First-principles data

r2SCAN run on Ta4V3Rh [P4/mmm], Fe substituting for V (site 3 of 3), 1 in 12 finished: ΔE_sub = 0.11 eV
MS0 run on In6AlP5Sb2 [P1, #1], neutral In vacancy (V_In) (site 1 of 6), pure-element reservoirs, 28-atom supercell (remark: doubtful: it includes the strain energy of another functional's geometry) finished: E_form = 2.78 eV
PBEsol run on (100)-oriented Na5H4F surface [C2/m, #12], film thickness 9.7 Å finished: conduction band minimum below the vacuum level = 2.06 eV
HSE06 run on (100)-oriented SrZnGa2Sn surface [Imm2, #44], film thickness 6.7 Å finished: theoretical bandgap energy = 0.00 eV
r2SCAN+SOC run on Au7In6Sn2 [R3], Sb substituting for Sn (10-fold site), 1 in 4 (remark: doubtful: it includes the strain energy of another functional's geometry) finished: ΔE_sub = -0.08 eV
PBEsol run on BaInP [Pnma], (100) surface, 3.8 Å film finished: theoretical bandgap energy = 0.41 eV
TASK run on M-yttrium orthotantalate [C2/c, #15], Ba substituting for Y (Ba_Y), 1/4 substitution finished: cell spin magnetic moment = 1 μB, maximum site-projected spin moment = 0.437 μB
PBEsol run on Y4PtAl3 [Pmm2, #25] finished: density of states within about 0.4 eV of the Fermi energy = 0.856 states/eV per atom
HSE06 run on (100)-oriented YNbIr2Sb2 surface [Pmn21, #31], film thickness 8.9 Å finished: VBM depth below vacuum = 4.15 eV
r2SCAN run on NiBi (nickel bismuthide) [Cmcm, #63], (100)-oriented surface, film thickness 3.7 Å finished: mean nearest-neighbour (NN) spacing = 2.507 Å, slab thickness between the outermost nuclei = 2.296 Å, minimum interatomic distance = 2.394 Å
r2SCAN+SOC run on Sc8Ta [I4/mmm, #139] finished: ΔHf = 0.09 eV atom⁻¹
MACE-MPA-0 (machine-learned potential) run on (001)-oriented MnFeB3 surface [Cmcm, #63], film thickness 5.9 Å finished: specific surface energy = 2.40 J m-2